Computed values

MoRu3 (P6_3/mmc) was studied in DFT-LDA, where its N(E) within ~0.4 eV of EF equals 0.907 states/eV per atom.